DFT results

Q: What does HSE06 on r2SCAN geometries give for an O atom (bonded to 2 In, 1 Ga and 1 Zn; 2.84 Å from the defect) at an O vacancy holding one H (charge +1; as H on metal; the missing O was bonded to 2 In, 1 Ga and 1 Zn; nearest metals Zn at 2.1 Å, Ga at 2.2 Å, In at 2.6 Å, In at 2.7 Å and Ga at 3.3 Å) in reduced-density amorphous InGaZnO4 (ρ = 4.75 g cm⁻³) (remark: such values missed their lab check; a learned potential made the glass)?
A: The quadrupole coupling C_Q of ¹⁷O is 3.24 MHz.